Computed values

formula, system, method, remark, minimum He ion energy to give the threshold recoil [eV], minimum Ne ion energy to give the threshold recoil [eV], minimum Ar ion energy to give the threshold recoil [eV], minimum Kr ion energy to give the threshold recoil [eV], minimum Xe ion energy to give the threshold recoil [eV], minimum electron energy to give the threshold recoil [keV]
bare amorphous InGaZnO4, "recoil ejection of O from the surface, kick along the outward normal to the O atom, which has 1 O-In and 1 O-Ga bonds to the surface and is outermost, 1.16 nm² cell at 0 K", r2SCAN molecular dynamics, "not checked against measurements; a learned potential made the glass; from the kinematics of one elastic head-on hit from behind, so not a sputtering threshold", 9.15, 5.94, 7.17, 10.9, 15.1, 41.1
hydrogen-terminated silicon (111) surface (one H per topmost atom) after replacing 0.9 hydrogen atoms per square nanometer with fluorine, "recoil ejection of F from the surface, momentum imparted along the outward normal to the topmost atom, F, held to the surface by 1 F-Si bond, 1.15 nm² surface cell at 0 K", r2SCAN molecular dynamics, "this method missed its lab check on differences between elements' cohesive energies; from the kinematics of one elastic head-on hit from behind, so not a sputtering threshold", 11.3, 6.51, 7.44, 10.8, 14.7, 53.5
Cl-terminated Si₀.₅Ge₀.₅(100)-(2×1) (one Cl per dimer atom), "recoil ejection of Cl from the surface, kick 50° from the outward normal at a random open azimuth to the Cl atom, which has 1 Cl-Ge bond to the surface and is outermost, 1.22 nm² cell at 0 K", r2SCAN molecular dynamics, "not checked against measurements; from the kinematics of one elastic head-on hit from behind, so not a sputtering threshold", 13.9, 5.50, 5.10, 6.08, 7.59, 76.4
O/Ru(0001) at a coverage of 4.0 atoms/nm², "recoil ejection of O from the surface, O knocked outward at 0° to the surface normal, no atom higher, 3 O-Ru bonds to the substrate, 0.76 nm² supercell at 0 K", r2SCAN molecular dynamics, "this method missed its lab check on differences between elements' cohesive energies; from the kinematics of one elastic head-on hit from behind, so not a sputtering threshold", 9.82, 6.37, 7.70, 11.7, 16.2, 44.0
rearranged form of bare monoclinic HfO2(001), "recoil ejection of O from the surface, O knocked outward at 0° to the surface normal, no atom higher, 2 O-Hf bonds to the substrate, 1.06 nm² supercell at 0 K", r2SCAN molecular dynamics, "not checked against measurements; from the kinematics of one elastic head-on hit from behind, so not a sputtering threshold", 15.9, 10.3, 12.4, 18.9, 26.2, 69.3
bare rutile GeO2(110), "recoil ejection of O from the surface, O knocked outward at 0° to the surface normal, no atom higher, 2 O-Ge bonds to the substrate, 1.07 nm² supercell at 0 K", r2SCAN molecular dynamics, "not checked against measurements; from the kinematics of one elastic head-on hit from behind, so not a sputtering threshold", 11.1, 7.19, 8.68, 13.2, 18.3, 49.3
bare cubic TaN(100), "recoil ejection of N from the surface, N knocked outward at 0° to the surface normal, no atom higher, 5 N-Ta bonds to the substrate, 0.77 nm² supercell at 0 K", r2SCAN molecular dynamics, "not checked against measurements; r2SCAN probably overstates the slab's magnetism; from the kinematics of one elastic head-on hit from behind, so not a sputtering threshold", 11.3, 8.04, 10.1, 15.9, 22.3, 47.5